Calculated properties

Formula, Symmetry, Method, E_form [eV/atom]
La2Cu2In, "P4/mbm, No. 127", r2SCAN meta-GGA, -0.37
YSbSe3, R3m, r2SCAN+rVV10, -1.19
MgZrF6, Fm-3m, r2SCAN0, -4.09
Hf5AgSn3, "P63/mcm, No. 193", r2SCAN+rVV10, -0.40
Nb2S, "P4/nmm, No. 129", r2SCAN meta-GGA, -0.77
Er4SiTe3, "Cmmm, No. 65", r2SCAN meta-GGA, -1.42
Y8ZnNi3F32, "C2/m, No. 12", r2SCAN+U, -3.88
ZrTa11Si24, "C2, No. 5", r2SCAN meta-GGA, -0.46